Calculated properties

ωB97M-V/C-PCM//B3LYP-D4 predicts that the GeH2(SiH3)-SiH3 + Cl2 reaction in water (Ge–Si bond oxidation, cluster model of SiGe) (one-step oxidation, [etchant] = 1 M, 3 extra explicit H2O) (remark: this method missed its lab check; ωB97M-V's barriers for Ge and SiGe are far above those from measured etch rates) has a maximum Gibbs energy rise from the reactants or any minimum to a later transition state at 25 °C of 112.1 kJ/mol and a log10 of the Eyring rate constant per bond (s⁻¹) at 25 °C and 1 M etchant of -6.8. r2SCAN-D4/SMD//B3LYP-D4 gives the Si–O bond-breaking reaction in the etching of SiO2 by aqueous HF2⁻ with NH4⁺, modeled by the SiF3-OSiH3 cluster (extra explicit H2O: 3, etchant: 1 mol/L, preassociated, mechanism: associative) (remark: this method missed its lab check) a maximum Gibbs energy rise from the reactants or any minimum to a later transition state at 25 °C of 21.9 kJ/mol and a per-bond log10 TST rate (rate in s⁻¹) for 1 M preassociated etchant at T = 25 °C of 9.0. ωB97M-V/SMD//B3LYP-D4 gives the aqueous cleavage of the Si-O bond of Si(CH3)(OH)2-OSi(OH)3 (a cluster model of a low-k organosilicate) by HF (3 further explicit waters, etchant at 1 mol/L, associative path) (remark: this method missed its lab check) a maximum Gibbs energy rise from the reactants or any minimum to a later transition state at 25 °C of 75.2 kJ/mol, a log10 of the Eyring rate constant per bond (s⁻¹) at 25 °C and 1 M etchant of -0.4 and a log10 of the bimolecular Eyring rate constant per bond (L mol⁻¹ s⁻¹, 25 °C, dilute limit) of -0.4. ωB97M-V/SMD//B3LYP-D4 gives the aqueous cleavage of the Si-N bond of Si(NH2)3-NHSi(OH)3 (a cluster model of silicon nitride) by water (3 further explicit waters, in pure water, associative path) (remark: this method missed its lab check; probably overstates the barrier, as another protonated group would leave first; ωB97M-V's Si-N barriers are far below those from measured etch rates) a ΔG‡(25 °C, largest rise from reactants or any earlier minimum, incl. off-path) of 65.6 kJ/mol and a log10 of the Eyring rate constant per bond (s⁻¹) in pure water at 25 °C of 1.3. r2SCAN-D4/SMD//B3LYP-D4 predicts that the cleavage of the Si–N bond in the silicon nitride model cluster Si(OH)3-NH2 by aqueous OH⁻ in the presence of N(CH3)4⁺ (extra explicit H2O: 3, etchant: 1 mol/L, preassociated, mechanism: associative) (remark: this method missed its lab check; ωB97M-V's Si-N barriers are far below those from measured etch rates) has a maximum Gibbs energy rise from the reactants or any minimum to a later transition state at 25 °C of 52.2 kJ/mol and a per-bond log10 TST rate (rate in s⁻¹) for 1 M preassociated etchant at T = 25 °C of 3.7. r2SCAN-D4/SMD//B3LYP-D4 predicts that the cleavage of the Si–N bond in the silicon nitride model cluster Si(NH2)2(OH)-NHSiH3 by aqueous OH⁻ in the presence of N(CH3)4⁺ (extra explicit H2O: 3, etchant: 1 mol/L, preassociated, mechanism: associative, path: alternative to lowest found) (remark: this method missed its lab check; ωB97M-V's Si-N barriers are far below those from measured etch rates) has a maximum Gibbs energy rise from the reactants or any minimum to a later transition state at 25 °C of 62.2 kJ/mol. r2SCAN-D4/SMD//B3LYP-D4 predicts that H3PO4-promoted Si–N hydrolysis of the silicon nitride model cluster Si(NH2)2(OH)-NH2 in water (3 additional explicit waters, etchant concentration 1 mol/L, associative mechanism, alternative to the lowest-energy path located) (remark: this method missed its lab check; ωB97M-V's Si-N barriers are far below those from measured etch rates) has a maximum Gibbs energy rise from the reactants or any minimum to a later transition state at 25 °C of 35.0 kJ/mol. ωB97M-V/C-PCM//B3LYP-D4 gives the aqueous cleavage of the Ge-O bond of Ge(OGeH3)(OH)2-OGeH3 (a cluster model of GeO2) by water (3 further explicit waters, in pure water, associative path) (remark: this method missed its lab check) a maximum Gibbs energy rise from the reactants or any minimum to a later transition state at 25 °C of 67.5 kJ/mol and a log10 of the Eyring rate constant per bond (s⁻¹) in pure water at 25 °C of 1.0. ωB97M-V/SMD//B3LYP-D4 predicts that the wet-chemical oxidation of the Si-H bond in a Si(SiH3)F2-H cluster representing silicon by aqueous HO2⁻ (3 extra explicit H2O, [etchant] = 1 M, multistep oxidation, not the lowest path found) (remark: this method missed its lab check; rough, as a constrained structure stands in for a saddle; probably too high, as this functional overestimates saddles with a long O-O bond) has a maximum Gibbs energy rise from the reactants or any minimum to a later transition state at 25 °C of 74.0 kJ/mol. PBE0-D3(BJ)/SMD//B3LYP-D4 predicts that H3PO4-promoted Si–N hydrolysis of the silicon nitride model cluster Si(NHSiH3)(NH2)2-NH2 in water (3 additional explicit water molecules, 1 M etchant, associative mechanism) (remark: this method missed its lab check; ωB97M-V's Si-N barriers are far below those from measured etch rates) has a maximum Gibbs energy rise from the reactants or any minimum to a later transition state at 25 °C of 29.9 kJ/mol and a log10 of the Eyring rate constant per bond (s⁻¹) at 25 °C and 1 M etchant of 7.6. ωB97M-V/SMD//B3LYP-D4 gives the aqueous cleavage of the Si-O bond of SiF2-O in the ring SiF2O(SiH2O) (a cluster model of strained SiO2) by OH⁻ (3 further explicit waters, etchant at 1 mol/L, associative path) (remark: this method missed its lab check; rough, as its top isn't a saddle) a maximum Gibbs energy rise from the reactants or any minimum to a later transition state at 25 °C of 36.1 kJ/mol and a log10 of the Eyring rate constant per bond (s⁻¹) at 25 °C and 1 M etchant of 6.5. LC-ωPBE-D3(BJ)/SMD//B3LYP-D4 predicts that the aqueous cleavage of the Si-O bond of Si(OH)3-OGe(OH)3 (a cluster model of SiGe's oxide) by OH⁻ (3 further explicit waters, etchant at 1 mol/L, associative path) (remark: this method missed its lab check) has a maximum Gibbs energy rise from the reactants or any minimum to a later transition state at 25 °C of 47.2 kJ/mol and a log10 of the Eyring rate constant per bond (s⁻¹) at 25 °C and 1 M etchant of 4.5. ωB97M-V/C-PCM//B3LYP-D4 predicts that the neutral hydrolysis of the SiH2-Si backbond in water on an edge of the H-capped Si10 cage model of Si(100) (microsolvated by 3 additional waters, in pure water, associative channel, not the lowest located) (remark: this method missed its lab check; rough, as a constrained structure stands in for a saddle) has a maximum Gibbs energy rise from the reactants or any minimum to a later transition state at 25 °C of 138.9 kJ/mol. r2SCAN-D4/SMD//B3LYP-D4 gives the aqueous oxidation of the Si-Ge bond of Si(GeH3)(OH)2-GeH3 (a cluster model of SiGe) by H2O2 with H3O⁺ (3 further explicit waters, etchant at 1 mol/L, its parts already together, multistep oxidation) (remark: this method missed its lab check; ωB97M-V's barriers for Ge and SiGe are far above those from measured etch rates) a maximum Gibbs energy rise from the reactants or any minimum to a later transition state at 25 °C of 48.4 kJ/mol and a per-bond log10 TST rate (rate in s⁻¹) for 1 M preassociated etchant at T = 25 °C of 4.3. r2SCAN-D4/SMD//B3LYP-D4 predicts that the splitting of the silicon model compound Si(SiH3)2(OH)-SiH3 at the Si-Si bond by the F⁻ anion in water (2 additional explicit water molecules, 1 M etchant, associative mechanism) (remark: this method missed its lab check) has a maximum Gibbs energy rise from the reactants or any minimum to a later transition state at 25 °C of 53.4 kJ/mol and a log10 of the Eyring rate constant per bond (s⁻¹) at 25 °C and 1 M etchant of 3.4. DLPNO-CCSD(T)/CBS//B3LYP-D4 plus ωB97M-V/SMD solvation gives Si–N bond cleavage in the silicon nitride cluster model Si(OH)3-NH2 by F⁻ with NH4⁺ in aqueous solution (extra explicit H2O: 3, etchant: 1 mol/L, preassociated, mechanism: associative, path: alternative to lowest found) (remark: this method missed its lab check; ωB97M-V's Si-N barriers are far below those from measured etch rates) a maximum Gibbs energy rise from the reactants or any minimum to a later transition state at 25 °C of 47.6 kJ/mol. LC-ωPBE-D3(BJ)/SMD//B3LYP-D4 gives the aqueous cleavage of the Si-N bond of Si(OH)3-NH2 (a cluster model of silicon nitride) by water (helped by acetic acid) (3 additional explicit water molecules, 1 M etchant, associative mechanism) (remark: this method missed its lab check; ωB97M-V's Si-N barriers are far below those from measured etch rates) a maximum Gibbs energy rise from the reactants or any minimum to a later transition state at 25 °C of 18.6 kJ/mol and a log10 of the Eyring rate constant per bond (s⁻¹) at 25 °C and 1 M etchant of 9.5. ωB97M-V/SMD//B3LYP-D4 gives acidic Si-O hydrolysis of Si(OH)3-OSn(OH)3 (Sn silicate cluster) with H3O⁺(aq) (3 additional explicit water molecules, 1 M etchant, associative mechanism) (remark: this method missed its lab check; the metal has fewer neighbors than in many solids, so may react far more easily than its film; the metal may hold too few waters; forms with a further bridge, which can be much lower, were left out) a maximum Gibbs energy rise from the reactants or any minimum to a later transition state at 25 °C of 63.8 kJ/mol and a log10 of the Eyring rate constant per bond (s⁻¹) at 25 °C and 1 M etchant of 1.6. ωB97M-V/C-PCM//B3LYP-D4 predicts that Si nitride Si-N scission by H2SO4 (Si(OH)3-N(SiH3)2 cluster, aqueous phase) (extra explicit H2O: 3, etchant: 1 mol/L, preassociated, mechanism: associative) (remark: this method missed its lab check; ωB97M-V's Si-N barriers are far below those from measured etch rates) has a maximum Gibbs energy rise from the reactants or any minimum to a later transition state at 25 °C of 28.4 kJ/mol and a per-bond log10 TST rate (rate in s⁻¹) for 1 M preassociated etchant at T = 25 °C of 7.8. LC-ωPBE-D3(BJ)/SMD//B3LYP-D4 gives neutral Si–N bond hydrolysis in Si(CH2SiH3)(OH)2–NHSiH3 (SiCN cluster model) in water (microsolvated by 3 additional waters, in pure water, associative channel, not the lowest located) (remark: this method missed its lab check; ωB97M-V's Si-N barriers are far below those from measured etch rates) a maximum Gibbs energy rise from the reactants or any minimum to a later transition state at 25 °C of 97.0 kJ/mol. DLPNO-CCSD(T)/CBS//B3LYP-D4 plus ωB97M-V/SMD solvation predicts that the aqueous cleavage of the Si-F bond of SiH2(SiH3)-F (a cluster model of silicon after a halogen's etch) by acid hydrolysis with H3O⁺ (3 further explicit waters, etchant at 1 mol/L, associative path) (remark: this method missed its lab check; probably too high, as the hydronium must stay beside the bond) has a maximum Gibbs energy rise from the reactants or any minimum to a later transition state at 25 °C of 82.2 kJ/mol and a log10 of the Eyring rate constant per bond (s⁻¹) at 25 °C and 1 M etchant of -1.6. PBE0-D3(BJ)/SMD//B3LYP-D4 gives Y-O bond breaking by HF(aq) plus H3O⁺(aq) in Y2O3 modeled as an Y(OH)2(H2O)-OY(OH)2(H2O) cluster (3 additional explicit water molecules, 1 M preassociated etchant, incoming ligand binds to the metal first) (remark: this method missed its lab check; rough, as its top isn't a saddle; the metal has fewer neighbors than in many solids, so may react far more easily than its film; the metal may hold too few waters; ωB97M-V's barriers on metals are below measured ones; forms with a further bridge, which can be much lower, were left out) a maximum Gibbs energy rise from the reactants or any minimum to a later transition state at 25 °C of 32.1 kJ/mol and a per-bond log10 TST rate (rate in s⁻¹) for 1 M preassociated etchant at T = 25 °C of 7.2. ωB97M-V/C-PCM//B3LYP-D4 predicts that the aqueous cleavage of the Si-O bond of Si(OSi(OH)3)2(OH)-OSi(OH)3 (a cluster model of SiO2) by acid hydrolysis with H3O⁺ (3 additional explicit water molecules, 1 M etchant, associative mechanism) (remark: this method missed its lab check; probably too high, as the hydronium must stay beside the bond) has a maximum Gibbs energy rise from the reactants or any minimum to a later transition state at 25 °C of 99.5 kJ/mol and a log10 of the Eyring rate constant per bond (s⁻¹) at 25 °C and 1 M etchant of -4.6. LC-ωPBE-D3(BJ)/SMD//B3LYP-D4 predicts that the aqueous cleavage of the Si-N bond of Si(NH2)3-NH2 (a cluster model of silicon nitride) by acid hydrolysis with H3O⁺ (3 further explicit waters, etchant at 1 mol/L, an alternative to the lowest path found, associative path) (remark: this method missed its lab check; ωB97M-V's Si-N barriers are far below those from measured etch rates) has a maximum Gibbs energy rise from the reactants or any minimum to a later transition state at 25 °C of 44.8 kJ/mol. DLPNO-CCSD(T)/CBS//B3LYP-D4 plus ωB97M-V/SMD solvation predicts that Ga–As bond cleavage in Ga(OH)2(H2O)-AsH2 (a cluster model of GaAs) by OH⁻ in aqueous solution (1 further explicit water, etchant at 1 mol/L, an alternative to the lowest path found, hydrolysis) (remark: this method missed its lab check; the metal has fewer neighbors than in many solids, so may react far more easily than its film; the metal may hold too few waters; with so few waters the separated reactants lie too high, so the etchant seems too reactive; ωB97M-V's barriers on metals are below measured ones) has a maximum Gibbs energy rise from the reactants or any minimum to a later transition state at 25 °C of 127.5 kJ/mol. ωB97M-V/C-PCM//B3LYP-D4 predicts that HF-induced splitting of SiH2(GeH3)-GeH3 (SiGe model cluster) at its Si–Ge bond under aqueous conditions (3 additional explicit water molecules, 1 M etchant, associative mechanism) (remark: this method missed its lab check; ωB97M-V's barriers for Ge and SiGe are far above those from measured etch rates) has a maximum Gibbs energy rise from the reactants or any minimum to a later transition state at 25 °C of 108.5 kJ/mol and a log10 of the Eyring rate constant per bond (s⁻¹) at 25 °C and 1 M etchant of -6.2. ωB97M-V/SMD//B3LYP-D4 gives the Si(GeH3)(OH)2-GeH3 + H2SO5 reaction in water (Si–Ge bond oxidation, cluster model of SiGe) (extra explicit H2O: 3, etchant: 1 M and preassociated, oxidation: single-step) (remark: this method missed its lab check; a structure keeps a stray imaginary mode; ωB97M-V's barriers for Ge and SiGe are far above those from measured etch rates) a maximum Gibbs energy rise from the reactants or any minimum to a later transition state at 25 °C of 97.6 kJ/mol and a per-bond log10 TST rate (rate in s⁻¹) for 1 M preassociated etchant at T = 25 °C of -4.3. LC-ωPBE-D3(BJ)/SMD//B3LYP-D4 gives the oxidation of the Si-Si bond in the SiGe cluster model SiH2(OH)-Si(SiH3)(GeH3)2 by aqueous H2O2 (3 more waters included explicitly, 1 mol dm⁻³ etchant, oxidation proceeds stepwise) (remark: this method missed its lab check) a maximum Gibbs energy rise from the reactants or any minimum to a later transition state at 25 °C of 109.8 kJ/mol and a log10 of the Eyring rate constant per bond (s⁻¹) at 25 °C and 1 M etchant of -6.4. PBE0-D3(BJ)/SMD//B3LYP-D4 gives H3PO4-induced splitting of Si(OH)2F-OSiH3 (SiO2 model cluster) at its Si–O bond under aqueous conditions (3 additional explicit water molecules, 1 M etchant, associative mechanism) (remark: this method missed its lab check) a maximum Gibbs energy rise from the reactants or any minimum to a later transition state at 25 °C of 65.3 kJ/mol and a log10 of the Eyring rate constant per bond (s⁻¹) at 25 °C and 1 M etchant of 1.4. ωB97M-V/SMD//B3LYP-D4 gives the aqueous silicon nitride etch step in which water breaks the Si-N bond of the model cluster Si(OH)3-N(SiH3)2 with the help of F⁻ (3 additional explicit waters, etchant concentration 1 mol/L, associative mechanism, alternative to the lowest-energy path located) (remark: this method missed its lab check; ωB97M-V's Si-N barriers are far below those from measured etch rates) a maximum Gibbs energy rise from the reactants or any minimum to a later transition state at 25 °C of 103.4 kJ/mol. LC-ωPBE-D3(BJ)/SMD//B3LYP-D4 gives aqueous-phase H2O2 oxidation of the Ge-H bond in the GeH2(GeH3)-H cluster model of Ge (one-step oxidation, [etchant] = 1 M, 3 extra explicit H2O) (remark: this method missed its lab check; B3LYP-D4 and ωB97M-V disagree, so the saddle may be misplaced; ωB97M-V's barriers for Ge and SiGe are far above those from measured etch rates) a maximum Gibbs energy rise from the reactants or any minimum to a later transition state at 25 °C of 191.4 kJ/mol and a log10 of the Eyring rate constant per bond (s⁻¹) at 25 °C and 1 M etchant of -20.7. r2SCAN-D4/SMD//B3LYP-D4 predicts that the aqueous oxidation of the Si-Si bond of SiH(SiH3)2-SiH3 (a cluster model of silicon) by H2O2 with H3O⁺ (3 further explicit waters, etchant at 1 mol/L, its parts already together, one-step oxidation) (remark: this method missed its lab check) has a maximum Gibbs energy rise from the reactants or any minimum to a later transition state at 25 °C of 90.4 kJ/mol and a per-bond log10 TST rate (rate in s⁻¹) for 1 M preassociated etchant at T = 25 °C of -3.0.